DFT results

Ca<sub>2</sub>La<sub>4</sub>Bi<sub>3</sub>N<sub>2</sub> [I4/mmm, tetragonal]
functional: r2SCAN+rVV10
modulus of rigidity (G): 29.6 GPa
Young modulus: 75.8 GPa
Poisson's ratio ν: 0.28
density: 6.68 g/cm^3
modulus of hydrostatic compression: 57.8 GPa
universal anisotropy factor A<sub>U</sub>: 0.24

Sc<sub>3</sub>Pd<sub>2</sub>Al<sub>4</sub> [C2/m, monoclinic]
functional: DFT-r2SCAN
modulus of rigidity (G): 59.8 GPa
Young modulus: 150 GPa
Poisson's ratio ν: 0.26
density: 4.74 g/cm^3
modulus of hydrostatic compression: 100 GPa
universal anisotropy factor A<sub>U</sub>: 0.40